Calculated properties

Compound	Symmetry	Case	Theory	Remark	Density of states within about 0.4 eV of the Fermi level [states/eV per atom]
Pt4SSe4Te3	P3m1, trigonal	biaxially strained by +0.75% in the (0001) plane	PBE+D3(BJ)	doubtful: the average over energy may be far from the value at the Fermi level itself, and can even change the other way	0.322